r2SCAN predicts that aluminum phosphide (110) contacted by platinum has an interfacial energy per unit area (γ_int) of -1.46 J/m^2.

r2SCAN predicts that gallium arsenide (100) contacted by La2Sn5 has an interfacial energy per unit area (γ_int) of 0.30 J/m^2.

r2SCAN predicts that c-BN(110) contacted by TaRh3 has an interfacial energy per unit area (γ_int) of 3.88 J/m^2.

r2SCAN gives β-Ga2O3(001) contacted by Lu3Si5 an interfacial energy per unit area (γ_int) of -2.42 J/m^2.

r2SCAN gives zinc oxide (000-1) contacted by LaIr2 an interfacial energy per unit area (γ_int) of -2.39 J/m^2.

r2SCAN predicts that silicon(111) contacted by Er3Si5, with Sr segregation has an interfacial energy per unit area (γ_int) of -0.02 J/m^2.

r2SCAN gives InAlAs2(001) contacted by IrGe an interfacial energy per unit area (γ_int) of 0.95 J/m^2.

r2SCAN gives NbSn2 on ZnO(0001) an interfacial energy per unit area (γ_int) of -0.19 J/m^2.

r2SCAN gives silicon(110) contacted by MgY an interfacial energy per unit area (γ_int) of -0.88 J/m^2.

r2SCAN gives germanium(110) contacted by calcium disilicide an interfacial energy per unit area (γ_int) of 0.09 J/m^2.

r2SCAN gives Ni2In on diamond(110) an interfacial energy per unit area (γ_int) of 3.94 J/m^2.

r2SCAN gives silicon(111) contacted by trimolybdenum silicide, with F segregation an interfacial energy per unit area (γ_int) of -0.11 J/m^2.